DFT results

1. 8H-SiC [P63mc, no. 186], P63mc (form 2) before relaxation: DFT (LDA) (remark: doubtful: it includes the strain energy of another functional's geometry) energy relative to the P63mc (form 1) structure 0.17 meV/atom